ωB97X-D3(BJ) predicts that the pre-reaction complex of the gas-phase protolysis InFI2 + HI → InI3 + HF (spin multiplicity 1) has a scissile In–F bond distance of 1.97 Å, a MBO(In–F) for the bond broken during the reaction of 0.78, a scissile H–I bond distance of 1.61 Å, a MBO(H–I) for the bond broken during the reaction of 0.95, an In–I distance (bond formed in the reaction) of 2.97 Å and an In-I Mayer bond order (bond formed by the reaction) of 0.37.